Calculated properties

DFT (r2SCAN) run on VN in P-6m2, vacancy-mediated migration of Cu, replacing nitrogen, with a nitrogen-site vacancy as its partner finished: Bader atomic charge of copper in the transition-state configuration = -0.68 e, Cu magnetic moment at the saddle point = 0.07 Bohr magnetons, relaxation volume at the saddle point = 12.9 Å^3, shortest Cu–V separation in the transition-state geometry = 2.16 angstrom, shortest Cu–N separation in the transition-state geometry = 2.66 angstrom
r²SCAN+rVV10 run on hydroxylated anatase TiO2(001), with 4.7 terminal OH per nm², after replacing 0.8 OH per nm² by Cl, 1.28 nm² cell (remark: a rebuilt layer, which a real surface needn't reach; from a provisional projection) finished: bond-averaged Cl-Ti ICOHP for added Cl atoms with Ti coordination number 1 = -3.86 eV, mean ICOBI per Cl–Ti bond, added Cl with 1 Ti neighbors = 0.74
r²SCAN+rVV10 run on single Zr atom on freestanding monolayer h-BN with one N vacancy, at the highest point of the minimum-energy path through the sheet finished: z − z_mid, with z_mid the mid-plane of the sheet = 0.02 angstrom, Bader charge of Zr = 1.76 e, Hirshfeld spin moment of Zr = 0.25 Bohr magnetons, N↑ − N↓ = 1 Bohr magnetons, shortest zirconium–nitrogen distance = 2.04 angstrom, shortest zirconium–boron distance = 2.10 angstrom
optB88-vdW//rev-vdW-DF2 run on cyclo[CH2CH2CH2CHCH]* on Rh(111) (remark: the same calculation in rev-vdW-DF2 missed its lab check on binding energies) finished: harmonic Gibbs free energy of adsorption at 10 Pa and 200 °C = -0.16 eV, harmonic Gibbs free energy of adsorption at 10 Pa and 300 °C = 0.10 eV, harmonic Gibbs free energy of adsorption at 10 Pa and 400 °C = 0.37 eV
rev-vdW-DF2 run on reaction AlH2(acac)* → AlH(acac)* + H* on Al/Ni-terminated NiAl(110), acac: acetylacetonate (remark: this method missed its lab check) finished: activation energy from the adsorbed reactant = 0.03 eV, transition-state energy relative to the gas-phase reactant = -1.90 eV
r²SCAN+rVV10 run on B3-type GaN with cation-site occupancies of 25% Mg and 25% Ti, zero pressure, one Ga24Mg12Ti12N48 SQS finished: V/N_cation = 23.77 Å^3
rev-vdW-DF2 run on CCHCH(O)CHCCC adsorbed on Ru(10-11) (remark: this method missed its lab check) finished: formation energy relative to CH4(g), H2O(g) and H2(g) = 6.80 eV
HSE06-D3(BJ)//r²SCAN+rVV10 run on β-Si3N4(0001) with 6.0 OH and 6.0 NH per nm², acetylacetone (enol) adsorbed, 1.50 nm² cell (remark: not checked against measurements; the slab has a lower form) finished: molecular adsorption energy (negative if bound) = -0.78 eV
r²SCAN+rVV10//rev-vdW-DF2 run on surface reaction CH2CC(ads) + O(ads) → CHCC(ads) + OH(ads) on Mo(321) (remark: the same calculation in rev-vdW-DF2 missed its lab check) finished: activation energy relative to the separately adsorbed reactants = 1.57 eV
DFT (r2SCAN) run on monoclinic HfO2 in P21/c, Sn-N pair (Sn(Hf)–N(i)), charge -1, at a 3-fold site of O, C1 symmetry, local vibrational mode: the only one, mainly a stretch of O-N (remark: its lab check passed, but had no case like this) finished: harmonic ¹⁴N → ¹⁵N isotope shift for the defect N atom = -17.4 cm⁻¹, harmonic isotopic shift on replacing ¹⁶O with ¹⁸O at a site 1.45 Å from the defect's N = -22.2 cm⁻¹
RPBE//rev-vdW-DF2 run on the reaction CH3CHCH* → CH2CHCH* + H* on Hf/N-terminated HfN(100) (remark: the program warned about an electronic state) finished: activation energy from the adsorbed reactant = 1.40 eV
PBE0-D3(BJ)//ωB97X-D3(BJ) run on WClBr3 + Cl⁺ + 2e⁻ channel in the electron ionization of gas-phase WCl2Br3 (remark: not checked against measurements) finished: 0 K thermochemical threshold energy = 15.69 eV
ωB97M-V//r²SCAN+rVV10 run on amorphous-state HfOF2, reaction Hf* + 4 F* + 2 SiBr4(g) → Hf vacancy + HfF2Br2(g) + 2 SiFBr3(g) at a top Hf atom (originally bonded to 6 F), surface unit cell of 1.39 nm² (remark: r2SCAN+rVV10 missed its lab check on which materials etch; one site of one small amorphous model) finished: energy of the overall reaction per atom removed = 2.36 eV
DFT-PBEsol run on Rh_5 cluster on monolayer MoSe2, most favorable adsorption geometry found, cluster unreacted with the surface (remark: the same calculation in r2SCAN+rVV10 missed its lab check; rests on an intact structure that is metastable against reacting with the surface) finished: reaction energy for dissociation into adsorbed fragments of 3 and 2 atoms = 2.16 eV
DFT (LDA) run on w-GaN:Yb with Yb at 4.17% of cation sites, zero pressure, one Ga46Yb2N48 SQS (remark: not checked against measurements) finished: squared thickness-mode coupling factor k_t² = 2.2 %
DFT (r2SCAN) run on glassy InGaZnO4, O atom (bonded to 1 In and 2 Ga; 3.62 Å from the defect) at interstitial H (charge +1; as a hydroxyl; nearest metals Ga at 2.4 Å, Zn at 2.6 Å, Ga at 2.6 Å, Ga at 3.1 Å and Zn at 3.1 Å) (remark: not checked against measurements; a learned potential made the glass; without the cell's charged background, about 0.2 eV higher per unit of positive charge; with the core hole its sign may differ) finished: O 1s binding energy shift without final-state effects, relative to the O average in the defect-free film = 0.24 eV, O 1s BE shift (initial state only, same atom, defective minus pristine) = 0.14 eV
transition-state theory on rev-vdW-DF2//r²SCAN+rVV10 run on amorphous WO3 with 4.1 OH per nm² (a model of tungsten's native oxide), butylphosphonic acid adsorbed, 1.46 nm² cell, gas at 10 Pa (remark: not checked against measurements; one patch of a glass that a learned potential made) finished: common logarithm of the fraction of sites occupied by the intact molecule at equilibrium at 250 °C, disregarding reactions = -0.6
CCSD(T)//PBE0-D3(BJ) run on gas-phase reaction SiBr(CH3)3 → SiBr(CH3)2 + CH3 (remark: not checked against measurements) finished: heat of reaction, ΔH, at 298 K = 384.3 kJ mol⁻¹
DFT (LDA) run on 8-formula-unit anatase TiO2 cell containing 2 substitutional Al_Ti and 2 interstitial Li_i, energetically most favorable arrangement found, stress-free (P-4m2), referred to the ideal anatase cell with a ≤ b (remark: not checked against measurements) finished: a-axis lattice constant = 3.752 angstrom, cell parameter along the b axis = 3.752 angstrom, c-axis lattice constant = 9.279 angstrom, volume per formula unit = 32.66 Å^3
DFT (r2SCAN) run on Ge DB (back bonds: 2 Ge, 1 O) + F near the HfO2/Ge(001) interface, in the germanium layer, 0.3 Å away from interface 2 with HfO2, bottom (001) face (remark: one site in one model; the site was built around H, so may be tight; a lower structure may be missing; not checked against measurements) finished: passivation energy relative to F2 molecules (negative if exothermic) with the Fermi level at Ge midgap = -3.38 eV, E(products) − E(reactants) for passivation by HF yielding 1/2 H2, with εF at germanium midgap = -0.57 eV
rev-vdW-DF2 run on bare Si(001) slab with the (2×1) reconstruction, band of the rock of SiH2 bonded to two Ge (one mode per cell) at the reacting site after the step SiH2(g) → SiH2* (at neighbouring atoms of two dimers in one row (bare Ge and bare Ge)), 2.4 nm² supercell (remark: the product may have lower forms) finished: harmonic wavenumber = 378 cm⁻¹
RPBE run on near-interface Si dangling bond (back bonds: 2 Si, 1 O) in HfSiO4 on Si(001), 0.6 Å into the Si from interface 2, the lower (001) face of Si against HfSiO4, total charge 0, reaction: Si• + H2O → Si-OH + H (remark: one path at one site in one model; the bonds that change differ from those named; the released atom ends up bonded, not free; the products have a lower arrangement; not checked against measurements) finished: final-state energy relative to the isolated neutral dangling bond and gas-phase H2O = 0.29 eV
B2GP-PLYP-D3(BJ)//ωB97X-D3(BJ) run on gas-phase ion-pair formation e⁻ + PH2(OEt) → PH(OEt)⁺ + H⁻ + e⁻ (remark: not checked against measurements) finished: 0 K thermochemical threshold energy = 10.37 eV
DFT (r2SCAN) run on interstitial H in amorphous In-Ga-Zn oxide (In:Ga:Zn = 10:1:1), charge -1, with H bonded to In at 1.92 Å, In at 1.97 Å, and 2.47 Å from the nearest O (remark: a learned potential made the glass; this method's wavenumbers just missed their lab check) finished: harmonic ν_max of H = 1169 cm⁻¹, Bader charge of H = -0.41 e
r²SCAN+rVV10 run on polar orthorhombic (Pca21) Hf0.5Zr0.5O2 with Al on 6.25% of the cation sites, Sc on 6.25% of the cation sites and compensating vacancies on 3.12% of the O sites, stress-free, one quasi-random Hf14Zr14Al2Sc2O62 cell (remark: not checked against measurements; a more distorted form of the stress-free polar phase is lower; uncertain, as one strain is very soft) finished: VRH bulk modulus = 192 GPa, G_VRH = 84 GPa
HSE06 on r²SCAN geometries run on amorphous 1:1:2 indium-gallium-zinc oxide, O atom (bonded to 2 In and 2 Zn at 1.97 to 2.22 Å), undefected host, quenched structure no. 3 (remark: such values missed their lab check; a learned potential made the glass) finished: C_Q(¹⁷O) = 2.14 MHz
CCSD(T)//PBE0-D3(BJ) run on gas-phase reaction PtCl2(PMe3)2 → PtCl(PMe3)2 + Cl (remark: not checked against measurements) finished: BDE at 298 K = 381.9 kJ mol⁻¹
ωB97X-D3(BJ) run on gaseous SiHCl2OOH finished: electric dipole moment = 1.23 D
DFT (r2SCAN) run on Ag at the Σ3 (112)[1-10] symmetric tilt grain boundary in fcc Cu, substituting for Cu 1.1 Å from the boundary plane, one solute atom per 0.63 nm² (remark: this method missed its lab check) finished: segregation energy relative to a substitutional site in bulk Cu (negative = favorable segregation) = -0.02 eV
RPBE run on Σ7 (321)[-111] symmetric tilt grain boundary in CsCl-type RuAl (remark: not checked against measurements; the work of separation may be too high; may not be converged) finished: W_sep (work of separation) = 3.25 J/m^2
HSE06//r²SCAN+rVV10 run on surface obtained from clean α-Al2O3(0001) by exchanging 0.7 O/nm² for 2 Br apiece, surface unit cell of 1.37 nm² finished: E_vac(modified) − E_vac(unmodified), each relative to the potential deep in the slab = 1.30 eV
HSE06 ΔSCF on r²SCAN+rVV10 geometries run on silanol-terminated SiO2 (α-cristobalite, (101) face) with 4.9 single ≡Si–OH sites per nm², C atom (in C6H19HfN4; bonded to 2 H, N and C; one of 2 alike) of the adsorbed product of the step O-Hf(NEtMe)3* + N2H4 → O-Hf(NEtMe)2(NHNH2)* + HNEtMe (earlier: Hf(NEtMe)4 binds at O-H and loses NEtMe as HNEtMe), areal coverage of 0.61 per square nanometer (remark: not checked against measurements; the product may have lower forms) finished: carbon 1s core-electron binding energy shift (ΔCEBE) from C bonded to 2 H, N and C in gaseous tetrakis(ethylmethylamino)hafnium = -0.07 eV